{"compound": "ScInGeAl", "space_group": "No. 2", "method": "HSE06 hybrid DFT", "volume [Å³/atom]": 19.3}
{"compound": "ordered InTe₀.₅Se₀.₅", "space_group": "No. 8", "method": "rVV10", "volume [Å³/atom]": 34.0}
{"compound": "KTlCu₂Cl₄", "space_group": "No. 23", "method": "DFT (PBEsol)", "volume [Å³/atom]": 25.8}
{"compound": "ScTaN2", "space_group": "P63/mmc", "method": "r2SCAN meta-GGA", "volume [Å³/atom]": 10.7}
{"compound": "TiHfCAs", "space_group": "No. 186", "method": "DFT (PBEsol)", "volume [Å³/atom]": 14.2}
{"compound": "K2SnBrI3", "space_group": "Immm", "method": "PET-OMat-S (machine-learned potential)", "volume [Å³/atom]": 47.4}
{"compound": "YTa₂Si₂C", "space_group": "No. 123", "method": "SevenNet-l3i5 (machine-learned potential)", "volume [Å³/atom]": 17.0}
{"compound": "NbWRuC₃", "space_group": "No. 38", "method": "HISS", "volume [Å³/atom]": 10.2}
{"compound": "SrSb3", "space_group": "C2/m", "method": "r2SCAN meta-GGA", "volume [Å³/atom]": 34.2}
{"compound": "Nd₆IrO₁₂", "space_group": "No. 148", "method": "SevenNet-0 (machine-learned potential)", "volume [Å³/atom]": 15.5}
{"compound": "Sc₂InY₂N₅", "space_group": "No. 107", "method": "PET-OMAD-S (machine-learned potential)", "volume [Å³/atom]": 12.8}
{"compound": "Ag₂ZnSiS₂Se₂", "space_group": "No. 42", "method": "DFT (PBEsol)", "volume [Å³/atom]": 21.8}
{"compound": "Ca₆ZrSe₈", "space_group": "No. 225", "system": "-1.5% (001) biaxial strain", "method": "r2SCAN meta-GGA", "volume [Å³/atom]": 26.6}
{"compound": "ZrSnO₄", "space_group": "No. 65", "system": "superlattice with 1/1 periodicity", "method": "rigid-ion Morse (force field)", "volume [Å³/atom]": 12.4}
{"compound": "ordered In₀.₇₅Al₀.₂₅P₀.₇₅Sb₀.₂₅", "space_group": "No. 25", "system": "+3% (100) biaxial strain", "method": "DFT (PBEsol)", "volume [Å³/atom]": 27.2}
{"compound": "CuAl₄Si", "space_group": "No. 166", "method": "OFR2", "volume [Å³/atom]": 16.7}
{"compound": "Cs₂SrZn₂Se₃S", "space_group": "No. 8", "method": "HSE06 hybrid DFT", "volume [Å³/atom]": 31.1}
{"compound": "Cs2ZnTiTe4", "space_group": "I-42m", "method": "DFT (PBEsol)", "volume [Å³/atom]": 35.3}
{"compound": "CsRbSr2As2", "space_group": "P4mm", "method": "PBEsol+D3", "volume [Å³/atom]": 38.3}
{"compound": "ordered Ba₀.₅Ca₀.₅AgSn", "space_group": "No. 44", "method": "HSE06 hybrid DFT", "volume [Å³/atom]": 27.8}
{"compound": "Mg₆Zr₂NbPb₃", "space_group": "No. 12", "method": "MACE-MPA-0 (machine-learned potential)", "volume [Å³/atom]": 21.8}
{"compound": "YAuSe₂", "space_group": "No. 166", "method": "r2SCAN meta-GGA", "volume [Å³/atom]": 30.3}
{"compound": "Ti₅W", "space_group": "No. 123", "method": "DFT (PBEsol)", "volume [Å³/atom]": 16.4}
{"compound": "ScAlGe", "space_group": "No. 139", "method": "DFT (PBEsol)", "volume [Å³/atom]": 17.5}